First-principles data

Q: What does r²SCAN+U give for Ba15BiCu8W8O48 (#1)?
A: The N(E_F) is 0.084 per eV per atom.

Q: What does DFT-r2SCAN give for Ti14Ge3N12 (P-6m2)?
A: The N(E_F) is 0.383 per eV per atom.

Q: What does DFT-r2SCAN give for Na5Ca7Co4N12 (#5)?
A: The N(E_F) is 0.168 per eV per atom.

Q: What does DFT-r2SCAN give for TaGa3 (#191)?
A: The N(E_F) is 0.351 per eV per atom.

Q: What does DFT-r2SCAN give for Th5Be4Ga2Si5 (#187)?
A: The N(E_F) is 0.255 per eV per atom.

Q: What does DFT-r2SCAN give for MoFeAs2 (P21/m) (no spin)?
A: The N(E_F) is 0.809 per eV per atom.

Task: estimate the r²SCAN+rVV10 result for Sc5Te6Se2 (#12).
Answer: N(E_F) 0.284 per eV per atom

Q: What does DFT-r2SCAN give for Na2ThOs4Si2P2 (#139)?
A: The N(E_F) is 0.378 per eV per atom.

Task: estimate the DFT-r2SCAN result for Y15Ga3TeS11 (P1).
Answer: N(E_F) 0.31 per eV per atom